Computed values

[LDA] NiPRh [F-43m], on the lattice of CuNiP: density of states N(E) averaged over approximately EF ± 0.2 eV = 0.470 states/eV per atom, Fermi velocity averaged over the Fermi surface = 4.915 10⁵ m/s, maximum local spin moment = 0.000 Bohr magnetons
[HSE06] Cr3Co4Ge2 [P-3m1] (remark: doubtful: the cell isn't fully relaxed): heat of formation = 0.19 eV per atom